First-principles data

crystal & theory & arithmetic mean of the Voigt and Reuss shear moduli [GPa] & modulus of elasticity (Hill average) [GPa] & elastic constant C11 [GPa] & elastic constant C12 [GPa] & elastic constant C44 [GPa] & highest Gamma-point phonon wavenumber of the calculated cell [cm⁻¹] \\
\hline
half-Heusler ScPtBi & GGA-PBEsol & 46.72 & 122.9 & 165.4 & 83.05 & 50.85 & 226.8 \\